Computed values

Crystal	System	Functional	Remark	Saddle-point energy relative to the isolated reactants [eV]	Transition-state destabilization by the inhibitor (positive if raised), inhibited minus uninhibited surface at their respective best sites [eV]
a-SiO2 (4.1 OH/nm²)	reaction AlH3(NMe3) → AlH3* + NMe3 (AlH3(NMe3) = trihydrido(trimethylamine)aluminium) at a full inhibitor layer of (dimethylamino)trimethylsilane (bound by SiMe3(NMe2) + H* → SiC3H9* + C2H7N; 2.8 per nm²), 1.45 nm² cell	ωB97M-V//r2SCAN+rVV10	not checked against measurements; from a constrained structure, not a true saddle; one patch of a glass that a learned potential made; the products lie above the transition state; the slab has a lower form	-0.01	0.25